| Formula | Symmetry | System | Theory | Remark | Result |
|---|---|---|---|---|---|
| wurtzite AlN with Mg on 8.33% of the cation sites and Hf on 8.33% of the cation sites | - | (0001) film at +3% biaxial strain, one quasi-random Al40Mg4Hf4N48 cell | r2SCAN+rVV10 | not checked against measurements | ε_11^S (static, ⊥ c) 8.86; static dielectric constant along c at fixed strain 12.03 |
| gas-phase reaction [AlH2(NMe2)]2 → 2 AlH2(NMe2) | - | - | r2SCAN-D4//PBE0-D3(BJ) | not checked against measurements | ΔH_298K of dissociation 227.6 kJ mol⁻¹ |
| B4 Mg1 Os3 | #63 | crystal structure from r2SCAN, cell edges a, c, b in order of increasing length | HSE06 | - | average Fermi velocity 5.35 ×10⁵ m/s |
| reaction 2 CoAl(s) + Co(CH2CHCH2)(CO)3(g) → Al2O3(s) + 3 Co(s) + 19/4 C(s) + 5/4 CH4(g) | - | - | RPBE//rev-vdW-DF2 | this method missed its lab check, putting depositions too far uphill | electronic energy change of the reaction, ΔE -8.04 eV; reaction free energy ΔG(T = 200 °C, p_i = 1 bar for each gas) -7.33 eV; reaction free energy ΔG(T = 300 °C, p_i = 1 bar for each gas) -7.19 eV; reaction free energy ΔG(T = 400 °C, p_i = 1 bar for each gas) -7.03 eV |